Calculated properties

Si(100)-(2×1), with one H on each dimer atom, then modified (H replaced by I: 3.4 per nm²), recoil ejection of SiI from the surface, kick along the outward normal to the group SiI as a whole, which has 3 Si-Si bonds to the surface and whose Si lies 2.27 Å below the highest atom, 1.18 nm² cell at 0 K by PBEsol on r2SCAN geometries (remark: the same calculation in r2SCAN missed its lab check on differences between elements' cohesive energies) -> frozen-atom removal energy (to take neutral SiI far away with every atom frozen) 6.43 eV
initially bare amorphous HfO2, then modified (added HF: 10.0 per nm²), recoil ejection of H from the surface, kick along the outward normal to the H atom, which has 1 H-F bond to the surface and lies 2.12 Å below the highest atom, 1.19 nm² cell at 0 K by RPBE on r2SCAN geometries (remark: not checked against measurements; a learned potential made the glass) -> frozen-atom removal energy (to take neutral H far away with every atom frozen) 5.44 eV